Computed values

compound  symmetry  system  functional  remark  result
cubic cadmium peroxide  -  -  r²SCANh+SOC  -  theoretical band gap 2.82 eV
Co2HfSi2  I4/mmm  -  HSE06  -  lowest optical phonon at the zone centre (negative if imaginary) 141.5 cm⁻¹
LaRhF6  R-3  -  SevenNet-0 (machine-learned potential)  -  elastic constant C44 21.11 GPa; Poisson's ratio (Hill average) 0.159; longitudinal speed of sound in a polycrystal 2.662 km/s; transverse speed of sound in a polycrystal 1.695 km/s; elastic Debye temperature 216.4 K
ZrTiS6  Pm  +5.4% shear strain between [010] and [001]  DD-RSH-CAM  -  theoretical band gap 1.62 eV
Ca4S3Se  P4/mmm  -  HSE06  -  theoretical band gap 3.26 eV
PbCdSSe  C2/m  -  r2SCAN  -  hole mass (harmonic mean over directions) 0.521 m_e
MgHg2Zn2S5  R3m  -  PBEsol  doubtful: two programs disagree under PBEsol  lattice thermal conductivity along the c axis at 300 K 0.764 W/(m K)
Au2Ni3  I4/mmm  at 3 gigapascals  PBEsol+DMFT  -  largest lasting moment of a d shell in the paramagnet 0.417 μB; largest instantaneous moment of a d shell 1.027 μB; mass enhancement of the quasiparticles 2.672